First-principles data

Compound  Symmetry  Method  Remark  Mixing enthalpy with respect to R3m ZnIn2S4 and R3m ZnIn2Se4 [meV/atom]
Zn2In4SeS7  Pm  r2SCANh  doubtful: it includes the strain energy of another functional's geometry  -1.137
Zn2In4Se5S3  Pm  rev-vdW-DF2  -  2.220